DFT results

Q: What does transition-state theory on rev-vdW-DF2//r²SCAN+rVV10 give for the reaction [C2H5S]* + MoCl5 → Cl* + [C2H5S]MoCl4* at a full inhibitor layer of diethyl sulfide (bound by Et2S → C2H5S* + C2H5*; 2.2 per nm²) on clean TiN(100) (cell footprint 1.78 nm², gas pressure set to 10 Pa) (remark: not checked against measurements; from a constrained structure, not a true saddle; in the adsorbed product the ligand only bridges to the surface; no saddle was found; other bonds change too; the product can fall back, so it assumes a further step that takes 1 s; the separated products may be too high; with estimated vibrations)?
A: The log₁₀ of the net reaction rate per surface site (s⁻¹) at 250 °C, side reactions ignored is -1.2, the log₁₀ of the net reaction rate per surface site (s⁻¹) at 400 °C, side reactions ignored is -0.9 and the log₁₀ of the net reaction rate per surface site (s⁻¹) at 550 °C, side reactions ignored is -0.8.

Q: What does ωB97M-V//r²SCAN+rVV10 give for the reaction [CH3S]* + HfCl4 → Cl* + [CH3S]HfCl3 at a full inhibitor layer of methanethiol (bound by MeSH + OH* → CH3S* + H2O; 3.3 per nm²) on a-HfO2 (6.7 OH/nm²) (1.19 nm² supercell) (remark: not checked against measurements; one patch of a glass that a learned potential made)?
A: The overall reaction energy, separated reactants to separated products is 0.04 eV.

Q: What does transition-state theory on r²SCAN+rVV10 give for tetrakis(ethylmethylamido)hafnium adsorbed on amorphous SiO2 functionalized with 4.1 Si-CH3 groups per square nanometer (1.45 nm² supercell) (remark: not checked against measurements; one patch of a glass that a learned potential made; the slab may have a lower form)?
A: The Arrhenius activation energy Ea,des for desorption of the intact molecule, T = 250 °C is 0.74 eV, the log10 of the frequency factor for molecular desorption in s⁻¹ at 250 °C is 19.2, the log10 of the molecular desorption rate constant in s⁻¹ at 150 °C is 10.4 and the log10 of the molecular desorption rate constant in s⁻¹ at 250 °C is 12.1.

Q: What does transition-state theory on optB88-vdW//r²SCAN+rVV10 give for the reaction MoCl5 → MoCl4* + Cl* at a full inhibitor layer of C6H6 (bound by C6H6 → C6H5* + ½ H2; 2.7 per nm²) on bare W(110) (1.48 nm² cell, gas at 10 Pa) (remark: not checked against measurements; each molecule is taken to wait as the bound ion; from a constrained structure, not a true saddle; the adsorbed precursor is ionized, so this holds only at about one per cell; the inhibitors move aside, over an unknown barrier; the rate leaves out the wait in a deeper state, so may be far too fast; the top may be a constrained point on the way into the layer; the top may be too high; with estimated vibrations)?
A: The log10 k_fwd (k_fwd in s⁻¹, adsorbed reactant) at 400 °C is -1.2 and the log10 of the forward turnover frequency in s⁻¹ at 400 °C, neglecting the reverse reaction is -2.4.

Task: estimate the rev-vdW-DF2//r²SCAN+rVV10 result for the reaction Ru(tmm)(CO)3 → C7H5O3Ru* + H* (by C-H scission; Ru(tmm)(CO)3 = tricarbonyl(trimethylenemethane)ruthenium) at a full inhibitor layer of phenol (bound by phenol → C6H5O* + ½ H2; 2.5 per nm²) on clean Ru(0001) (1.57 nm² supercell) (remark: not checked against measurements).
Answer: TS energy relative to separated reactants 1.74 eV, ΔE‡ (from the adsorbed state) 2.25 eV, ΔETS, inhibited minus uninhibited surface, each at its best site 4.78 eV and reaction energy from the separated reactants to the adsorbed products 1.20 eV

Task: estimate the transition-state theory on optB88-vdW//r²SCAN+rVV10 result for the reaction C4H7O2* + H2O → nPrCOOH + OH* at a full inhibitor layer of butanoic acid (bound by nPrCOOH → C4H7O2* + ½ H2; 6.1 per nm²) on clean Cu(111) (cell footprint 1.48 nm², gas pressure set to 10 Pa) (remark: r2SCAN+rVV10 missed its lab check on layers' densities and losses; a higher saddle may lie on the way; a lower path may exist; includes a rearrangement of the surface; may be too slow, as its settled product isn't used).
Answer: Ea(from adsorbed state, 250 °C) in the Arrhenius rate law 1.06 eV and log10 k_fwd (k_fwd in s⁻¹, adsorbed reactant) at 250 °C 3.4